| crystal | symmetry | system | theory | result |
|---|---|---|---|---|
| CsCaBi | P6_3/mmc | - | HSEsol | total magnetic moment per atom 0.00 μB per atom |
| CsAgCl3 | I4/mmm | spin-restricted | HSEsol | calculated VBM–CBM gap 0.18 eV |
| TlNi2Se2 | I4/mmm | - | r²SCAN+rVV10 | B0 53 GPa |
| TlFeBr3 | Imma | - | r²SCAN+U+rVV10 | volume per atom 27.8 Å3/atom |